With PBEsol + a wind-force scattering model, we obtain for the jump of one matrix nickel atom into an adjacent vacant nickel site in NiAl3 (Pnma, #62) (4.07 Å jump with fractional vector 0.26, 0.5, 0.11) (remark: the same calculation in r2SCAN missed its lab check; its sign is often wrong in transition metals; the jump passes through an intermediate minimum) an electromigration wind-force coefficient K, Z*_wind × ρ, with j parallel to the jump vector (negative = force in the direction of electron flow) of -288 micro-ohm cm.

With r2SCAN + a wind-force scattering model, we obtain for the jump of one matrix titanium atom into an adjacent vacant titanium site in pentatitanium trisilicide (Ti5Si3) (P63/mcm, #193) (3.16 Å jump with fractional vector 0, 0.25, 0.5, from the 6g Ti site to an equivalent one) (remark: this method missed its lab check; may be far off, as the crystal has few carriers; rough, as the atom's moment jumps along the path; not relaxed in its magnetic state; its sign is often wrong in transition metals) an electromigration wind-force coefficient K, Z*_wind × ρ, with j parallel to the jump vector (negative = force in the direction of electron flow) of 185 micro-ohm cm, an electromigration wind coefficient K, ρ × Z*_wind, with j ∥ c (negative = force in the direction of electron flow) of 128 micro-ohm cm and an electron-wind coefficient K, wind effective charge times resistivity, for current perpendicular to c (negative for a force along the electron flow) of 293 micro-ohm cm.

With PBEsol + a wind-force scattering model, we obtain for the jump of one host Al atom into a neighboring Al vacancy in Al3Ti (I4/mmm) (2.87 Å jump with fractional vector 0, -0.5, -0.25, from the 2b Al site to the 4d Al site, D022 structure) (remark: the same calculation in r2SCAN missed its lab check; the scattering model may not suit this case; its sign is often wrong in transition metals) an electromigration wind-force coefficient K, Z*_wind × ρ, with j parallel to the jump vector (negative = force in the direction of electron flow) of -254 micro-ohm cm.

Calculations on the jump of one matrix copper atom into an adjacent vacant copper site in copper dialuminide (CuAl2) (I4/mcm, #140) (4.24 Å jump with fractional vector -0.5, -0.5, 0) with r2SCAN + a wind-force scattering model (remark: this method missed its lab check; the jump passes through an intermediate minimum) yield an electromigration wind-force coefficient K, Z*_wind × ρ, with j parallel to the jump vector (negative = force in the direction of electron flow) of -111 micro-ohm cm.

Calculations on the jump of one matrix scandium atom into an adjacent vacant scandium site in scandium monosilicide (ScSi) (Cmcm, #63) (3.49 Å jump with fractional vector -0.5, -0.22, -0.5) with RPBE + a wind-force scattering model (remark: the same calculation in r2SCAN missed its lab check; its sign is often wrong in transition metals) yield an electromigration wind-force coefficient K, Z*_wind × ρ, with j parallel to the jump vector (negative = force in the direction of electron flow) of -201 micro-ohm cm.

With PBEsol + a wind-force scattering model, we obtain for the jump of one matrix nickel atom into an adjacent vacant nickel site in dinickel silicide (Ni2Si) (Pnma, #62) (2.54 Å jump with fractional vector -0.29, -0.5, 0.15, from the 4c Ni site whose nearest neighbor is Si at 2.32 Å to the 4c Ni site whose nearest neighbor is Si at 2.29 Å) (remark: the same calculation in r2SCAN missed its lab check; its sign is often wrong in transition metals) an electromigration wind-force coefficient K, Z*_wind × ρ, with j parallel to the jump vector (negative = force in the direction of electron flow) of -138 micro-ohm cm.

Calculations on the exchange of a solute Sb atom with a neighboring Rh vacancy in rhodium metal (Rh) (Fm-3m, #225) (2.69 Å jump with fractional vector 0, 0.5, 0.5) with RPBE + a wind-force scattering model (remark: the same calculation in r2SCAN missed its lab check; its sign is often wrong in transition metals) yield an electromigration wind-force coefficient K, Z*_wind × ρ, with j parallel to the jump vector (negative = force in the direction of electron flow) of 84 micro-ohm cm.

Calculations on the jump of one solute Zr atom into a neighboring Mo vacancy in Mo (Im-3m) (2.73 Å jump with fractional vector 0.5, 0.5, 0.5) with RPBE + a wind-force scattering model (remark: the same calculation in r2SCAN missed its lab check; its sign is often wrong in transition metals) yield an electromigration wind-force coefficient K, Z*_wind × ρ, with j parallel to the jump vector (negative = force in the direction of electron flow) of 75 micro-ohm cm.